Simulation summary

WC run on Mo2CoGe (F-43m, No. 216) finished: net magnetic moment μ = 0.22 μ_B/atom